At the DFT-r2SCAN level, the 16 O atoms (those within 4 Å of the defect) at an O vacancy holding one H (charge -1; as H on metal; the missing O was bonded to 1 In, 1 Ga and 2 Zn; nearest metals Zn at 1.6 Å, Zn at 1.9 Å, Ga at 2.2 Å, In at 2.6 Å and Ga at 3.0 Å) in amorphous InGaZnO4 generated with a cooling rate of 3 K/ps (remark: not checked against measurements; a learned potential made the glass; metals trap two of the electrons, and in HSE06 such forms are almost never as stable as charge +1; without the cell's charged background, about 0.2 eV higher per unit of positive charge) shows a mean initial-state O 1s binding-energy shift (relative to the same atoms without the defect) of 0.04 eV.